Simulation summary

Calculations on a substitutional Bi impurity at the Si site in Pd13Si2 (P-1) (1 out of 4) with PBEsol yield an electronic density of states near the Fermi level (within about 0.4 eV) of 0.916 states/eV per atom.
Calculations on a substitutional S impurity at the I site (2-fold site) in a sheet of PdTeI2 (12.5% S doping) with PBEsol yield an electronic density of states near the Fermi level (within about 0.4 eV) of 0.388 states/eV per atom.
Calculations on neutral interstitial H in TaCo6Al (P-6m2) (cell size N_atoms = 24) with PBEsol yield an electronic density of states near the Fermi level (within about 0.4 eV) of 1.210 states/eV per atom, a spin polarization near the Fermi level of -39.66 %, a total spin moment per cell of 15.13 Bohr magnetons and a largest local magnetic moment (spin contribution) of 1.025 Bohr magnetons.
With r2SCAN, we obtain for a neutral Pd-on-Sr antisite in BaSrMgPd (R3m) (cell size N_atoms = 28) an electronic density of states near the Fermi level (within about 0.4 eV) of 0.675 states/eV per atom.
Calculations on a substitutional Re impurity at the Fe site in iron distannide (I4/mcm) (1 out of 8) with PBEsol (remark: not the ground state) yield an electronic density of states near the Fermi level (within about 0.4 eV) of 0.607 states/eV per atom, a spin polarization near the Fermi level of -27.21 %, a total spin moment per cell of 10.58 Bohr magnetons and a largest local magnetic moment (spin contribution) of 1.780 Bohr magnetons.
With HSE06, we obtain for a neutral missing Pd atom (site 4 of 7) in Pd14CuBi (Amm2) (cell size N_atoms = 32) an electronic density of states near the Fermi level (within about 0.4 eV) of 0.882 states/eV per atom.
With PBEsol, we obtain for La4Bi3Te (I4/mmm) an electronic density of states near the Fermi level (within about 0.4 eV) of 0.361 states/eV per atom.
With PBEsol, we obtain for MgYPd2 (P4/mmm) an electronic density of states near the Fermi level (within about 0.4 eV) of 0.419 states/eV per atom.
With PBEsol, we obtain for a substitutional Ni impurity at the Pd site in Y3Ir2Pd (C2/m) (1 out of 4) an electronic density of states near the Fermi level (within about 0.4 eV) of 0.466 states/eV per atom.
With r²SCAN+rVV10, we obtain for a substitutional Ru impurity at the Cr site in CrIr3 (Pm-3m) (1 out of 8) an electronic density of states near the Fermi level (within about 0.4 eV) of 0.687 states/eV per atom, a spin polarization near the Fermi level of 30.89 % and a largest local magnetic moment (spin contribution) of 2.460 Bohr magnetons.
With HISS, we obtain for a substitutional Sb impurity at the Te site in PtSeTe (C2/m) (1 out of 12) an electronic density of states near the Fermi level (within about 0.4 eV) of 0.184 states/eV per atom.
With PBEsol, we obtain for a neutral missing Sn atom (next to 4 Ge) in SnGe3 (C2/m) (cell size N_atoms = 32) (remark: doubtful: it relaxed to a cell whose proportions differ from the given one's by over 8%) an electronic density of states near the Fermi level (within about 0.4 eV) of 0.249 states/eV per atom.
With HISS, we obtain for ScTe (P63/mmc) an electronic density of states near the Fermi level (within about 0.4 eV) of 0.483 states/eV per atom.
With BEEF-vdW, we obtain for a neutral missing Se atom (4-fold site) in Sn3TeSe3 (P21/m) (cell size N_atoms = 28) an electronic density of states near the Fermi level (within about 0.4 eV) of 0.348 states/eV per atom.
With AM05, we obtain for HfSi (Fm-3m) an electronic density of states near the Fermi level (within about 0.4 eV) of 0.285 states/eV per atom.
With HISS, we obtain for a substitutional Ga impurity at the Si site in TaVSi (Pnma) (1 out of 8) an electronic density of states near the Fermi level (within about 0.4 eV) of 0.258 states/eV per atom.